At the BEEF-vdW level, HfTiN (P4/nmm) shows an enthalpy of formation of -1.2 eV per atom. At the LAK level, tetragonal cadmium orthogermanate (Cd2GeO4) (I4/mmm) (remark: doubtful: it includes the strain energy of another functional's geometry) shows an enthalpy of formation of -1.5 eV per atom. At the MACE-MPA-0 (machine-learned potential) level, tetragonal V5MnOs4 (P4/mmm) shows an enthalpy of formation of -0.3 eV per atom. At the r²SCAN level, cubic CaZrPb2O6 (F-43m) shows an enthalpy of formation of -2.2 eV per atom. According to HSE06, orthorhombic Ga3AlPBi3 (Pmm2) has an enthalpy of formation of -0.1 eV per atom. According to SCAN, CsBrF2 (R-3m) (remark: doubtful: it includes the strain energy of another functional's geometry) has an enthalpy of formation of -2.0 eV per atom. At the PBEsol level, rhombohedral Sn7S2Se2Te3 (R-3m) shows an enthalpy of formation of -0.4 eV per atom. At the r2SCAN+rVV10 level, tetragonal La3Fe2O7 (I4/mmm) shows an enthalpy of formation of -2.9 eV per atom.